## palladium platinum boride (PdPt$_{2}$B) [Cmcm, orthorhombic]
r²SCAN results
field gradient's asymmetry (B): 0.37

## ErPtAl [Pnma]
r²SCAN results
field gradient Vzz (Pt): 33.5 ×10²¹ V/m²
field gradient's asymmetry (Pt): 0.53

## C14H11CdClN4S [P-1]
r2SCAN+rVV10 shifted to the HSE06 gap results
Abbe number: 7.0

## intermetallic MgZr$_{2}$Ti [P4/mmm, tetragonal]
r²SCAN results
lowest plasmon: 13.93 eV
width of hyperbolic range: 0.00 eV

## cuspidine (Ca$_{4}$Si$_{2}$O$_{7}$F$_{2}$), O on the F site (O$_\text{F}$), site 4e at 0.43 0.51 0.6, in the growth that favours it most
r2SCAN with HSE06 band edges results
formation energy with Fermi level at valence band top (charge +2): 1.19 eV
formation energy with Fermi level at valence band top (charge +1): 0.74 eV
formation energy with Fermi level at valence band top (charge 0): 1.76 eV
formation energy with Fermi level at valence band top (charge -1): 3.47 eV

## orthorhombic carnegieite AlNaSiO$_{4}$, vanadium on the Al site, site 4a at 0.22 0.55 -0.0, in the growth that favours it most
r2SCAN with HSE06 band edges results
formation energy with Fermi level at valence band top (charge +2): -4.30 eV
formation energy with Fermi level at valence band top (charge +1): -2.56 eV
formation energy with Fermi level at valence band top (charge 0): 0.74 eV
formation energy with Fermi level at valence band top (charge -1): 6.97 eV

## cesium manganese bromide (Cs$_{3}$Mn$_{2}$Br$_{7}$) [I4/mmm, tetragonal]
r2SCAN+SOC results
orbital moments (spins along c, Mn): 0.013 μB
orbital moments (spins along [1 −1 0], Mn): 0.014 μB

## Pm$\bar{3}$m CsPbCl$_{3}$(110)/F$\bar{4}$3m HoAuSn(110) stack
r2SCAN+rVV10 with HSE06 band edges results
remark: 4f levels left out; this method missed its lab check
conduction offset (film less substrate): 0.12 eV

## Y8RuZn2 [C2/m]
r²SCAN results
Curie Weiss temperature: 57 K

## Zn$_{2}$Hg$_{2}$OF$_{6}$ [Fd$\bar{3}$m, cubic]
r²SCAN results
field gradient Vzz (Hg): -27.5 ×10²¹ V/m²
field gradient's asymmetry (Hg): 0.00
quadrupole coupling size (Hg): 258 MHz
highest NQR line (Hg): 129 MHz

## vacancy-ordered double perovskite PdCs$_{2}$I$_{6}$, p-type transport
HSE06+SOC results
highest power factor over relaxation time (with a coefficient of at least 100 microvolt per K, 300 K): 16 ×10¹⁰ W/(m K² s)

## GeVF$_{5}$ [C2/c, monoclinic]
r2SCAN+SOC results
magnetic anisotropy constant: 0.047 MJ/m³
magnetic anisotropy energy: 0.029 meV per magnetic atom

## ordered Rb$_{0.5}$K$_{0.5}$PtO$_{2}$ [Amm2, orthorhombic]
r²SCAN results
mean field temperature: 104 K
Curie Weiss temperature: -106 K
magnon bandwidth: 32 meV
fastest magnon speed: 29 km/s

## HfFeCo [Imma]
r2SCAN+SOC results
orbital moments (spins along c, Hf): -0.041 μB
orbital moments (spins along b, Hf): -0.032 μB

## intermetallic CaIrZnSn [Cmc2$_{1}$, orthorhombic], 193Ir Mössbauer parameters
r²SCAN results
quadrupole splitting (Ir): 2.33 mm/s
field gradient Vzz (Ir): 15.0 ×10²¹ V/m²
field gradient's asymmetry (Ir): 0.21

## sodium calcium plutonium fluoride (NaCa$_{2}$PuF$_{8}$) [I4/mmm, tetragonal]
r²SCAN results
calculated band gap with spin-orbit coupling: 0.83 eV